First-principles data

wurtzite AlN in P63mc, C on Al's site, charge -2, spin 1/2, about Cs symmetry, nucleus: Al with 4 N at 1.86 to 1.90 Å, 2.95 Å from the atom with the most spin, mean of 2 alike by HSE06 (remark: this charge is never the stable one; the isotropic part lacks core polarization) → smallest-magnitude principal value of the ²⁷Al hyperfine tensor 15.5 MHz, intermediate-magnitude principal component of A(²⁷Al) 16.3 MHz, principal ²⁷Al hyperfine coupling of largest magnitude 22.1 MHz
θ-aluminum(III) oxide, vacancy–vacancy complex (Vac_Al–Vac_O), charge +2, spin 3/2, on the Al site with 4 O at a mean 1.77 Å and the O site with 3 Al at a mean 1.83 Å, about Cs symmetry, nucleus: Al with 4 O at 1.75 to 1.80 Å, 3.39 Å from the atom with the most spin, mean of 2 alike by HSE06 (remark: the ground state is unsure; the isotropic part lacks core polarization) → smallest-magnitude principal value of the ²⁷Al hyperfine tensor -4.52 MHz, intermediate-magnitude principal component of A(²⁷Al) -5.13 MHz, principal ²⁷Al hyperfine coupling of largest magnitude -5.54 MHz